Computed values

Ba3Ge2As4 (space group C2/c)
functional: r2SCAN+rVV10
energy above hull (E_hull): 0.0 meV atom⁻¹
cohesive energy (E_coh): 3.97 eV/atom
mass density: 5.09 g cm⁻³

Sr3EuRhO6 (space group R-3c)
functional: r²SCAN
m* of holes parallel to the (001) plane: 4.4 m_e
hole mass parallel to the c-axis: 4.6 m_e